interstitial O near the interface of amorphous HfO2 on amorphous Al2O3, 0.9 Å into the amorphous Al2O3 from interface 2, bonded to 2 O at charge +2, bonded to 2 Al + 2 Hf at charge -2
functional: HSE06 hybrid DFT
remark: one site in one model; the glass itself may hold the carrier; the defect moves or rebonds away from this site; not converged with the cell's size; its depth differs with its charge; this method missed its lab check; includes rebonding
ΔQ (+2/0): 31.2 amu^½ Å

single W impurity atom in a bond-switched amorphous SiO2 network at ordinary density, net charge 0, mean of per-cell minimum-energy sites
functional: HSE06 on r2SCAN geometries
remark: not checked against measurements; the glass is a bond-switching model
solution energy (atomic W reference): -1.68 eV

O-vacancy defect near the interface of an amorphous SiO2 film on amorphous InGaZnO4, at a depth of 5.6 Å in amorphous SiO2 from interface 1
functional: r2SCAN meta-GGA
remark: one site in one model; one charge is only metastable; includes a wider rearrangement of the stack; an unsure charge correction; the same calculation in HSE06 missed its lab check
(+2/+1) charge transition level above the VBM of amorphous InGaZnO4: 3.62 eV
(+2/0) charge transition level above the VBM of amorphous InGaZnO4: 3.23 eV

a-SiO2 with OH coverage of 4.1 nm⁻², C atom (in a molecule with no bond to the surface; bonded to 3 H and N) of intact adsorbed MeNH2, coverage = 0.69/nm2
functional: r2SCAN+rVV10
remark: one small patch, and a learned potential made the glass; the surface is metastable, as it has a lower form
carbon–hydrogen bond length: 1.09 Å
carbon–nitrogen bond length: 1.47 Å
Δz above the uppermost heavy atom of the adsorbate-free surface: 0.5 Å

indium gallium zinc oxide (ZnInGaO4) (space group R3m), N-for-O substitution, ordered crystal model, O site in a 3 Ga/1 Zn coordination shell, defect charge q = -1, N_def = 1×10^20 cm^-3, phonon-electron scattering omitted
functional: PBEsol (partly with r2SCAN force constants) + T-matrix and Boltzmann transport
remark: the same calculation in r2SCAN missed its lab check on dopants that give free carriers; the defect's scattering is probably a little low; the real, disordered material conducts heat much less well
defect contribution to the mean phonon scattering rate at 1.5 THz: 0.46 ns⁻¹

amorphous oxide with a metal composition of In:Ga:Zn = 2:1:3, O atom (bonded to 1 In and 2 Zn; 2.78 Å from the defect) at interstitial H (charge -1; as H on metal; nearest metals In at 1.8 Å, Zn at 2.4 Å, Zn at 2.5 Å, In at 2.8 Å and Zn at 3.0 Å)
functional: HSE06 on r2SCAN geometries
remark: such values missed their lab check; a learned potential made the glass; usually not the lowest form at this charge
¹⁷O QCC (C_Q): 5.69 MHz

a shorted capacitor of polar (Pca21) Hf0.5Zr0.5O2 (001) between W(110) electrodes, 8 cation planes thick, ordered alloy, bcc W strained to fit the film, abrupt single-domain model, polarization counted from cubic fluorite, polarized from bottom to top, with one added H atom between cation planes 6 and 7 from the bottom, one per 79 Å², neutral cell
functional: RPBE on r2SCAN+rVV10 geometries
remark: not checked against measurements
uncorrected formation energy of the extra H referenced to H2 at 0 K: 1.16 eV

pentatitanium trisilicide (Ti5Si3) (space group P6_3/mcm), vacancy-mediated Cd diffusion, occupying the Ti lattice site, associated with a missing Ti atom
functional: RPBE on r2SCAN geometries
remark: not checked against measurements
E_b(solute–vacancy), with E_b > 0 for attraction: 0.25 eV